{"compound": "MoPtAl2", "space_group": "P4/mmm", "system": "-1% biaxial strain in the (001) plane", "method": "r2SCAN", "out-of-plane strain ε_⊥ for the (001) orientation [%]": 1.854}
{"compound": "monoclinic Mo5Ta", "space_group": "P2/m, No. 10", "system": "uniaxial strain ε = +1% along [100]", "method": "HSE06", "theoretical energy gap [eV]": 0.00}
{"compound": "rhombohedral BaO6Se2Sr", "space_group": "R-3, No. 148", "system": "uniaxial strain ε = +1.5% along [1-100]", "method": "r2SCAN", "atomic volume [Å³ per atom]": 18.0}
{"compound": "rhombohedral Cd2HgTe5Zn2", "space_group": "R3m, No. 160", "method": "PET-OMAD-S+D3(BJ) (machine-learned potential)", "formation energy from the elements [eV atom⁻¹]": -0.22}
{"compound": "cubic AlCu2Ni", "space_group": "F-43m, No. 216", "method": "r2SCAN", "DOS within ~0.2 eV of E_F [states/eV per atom]": 0.383, "⟨v_F⟩ [10⁵ m/s]": 8.458}
{"compound": "L12 Ir3Ti", "system": "under an applied pressure of 20 GPa", "method": "vdW-DF2", "theoretical energy gap [eV]": 0.00}
{"compound": "trigonal C4HfSn2Ti", "space_group": "P3m1, No. 156", "method": "r²SCAN+D3(BJ)", "lowest optical-branch frequency at the BZ center (negative for an imaginary mode) [cm⁻¹]": 64.60, "ε_∞ (isotropic average)": 10.77, "static refractive index n(0) averaged over directions": 3.282}
{"compound": "Pt5Au", "space_group": "P4/mmm", "system": "-2.4% biaxial strain in the (001) plane", "method": "PBEsol", "lowest optical-branch frequency at the BZ center (negative for an imaginary mode) [cm⁻¹]": 40.38}